Computed values

crystal & case & functional & remark & result \\
\hline
an O vacancy with 2 N in place of 2 O beside it near the interface of amorphous SiO2 on amorphous InGaZnO4 (model 2) & 6.6 Å into the amorphous InGaZnO4 from interface 1 & HSE06 & one site in one model; shallow levels aren't counted; involves a charge at which two N have bonded as N2 or its anion; the defect moves or rebonds away from this site; includes a wider rearrangement of the stack & stable charge state at the VBM of amorphous InGaZnO₄ 6 e \\
interstitial-type O defect near the boundary of non-crystalline HfO₂ on non-crystalline InGaZnO₄ & 3.8 Å from interface 1 on the amorphous HfO₂ side, 3 Hf neighbours at q = +2, 1 Ga, 2 Hf and 1 In neighbours at q = -2 & HISS & one site in one model; shallow levels aren't counted; a charge that is stable in HSE06 wasn't tried in r2SCAN; the defect moves or rebonds away from this site; its depth differs with its charge & stable charge state at the VBM of amorphous InGaZnO₄ 2 e; stable charge state at the CBM of amorphous InGaZnO₄ -2 e \\